Simulation summary

compound; case; theory; remark; eQV_zz/h at the ⁷⁵As nucleus [MHz]
gallium arsenide; Ga_As-Zn_Ga pair, charge 0, spin 1/2, about Cs symmetry, nucleus: As with 4 Ga at 2.45 to 2.46 Å, 8.03 Å from the atom with the most spin, mean of 2 alike; DD-PBE0 on HSE06 geometries; "probably depends on the cell's size; rough, as it's sensitive to the k-mesh"; -8.08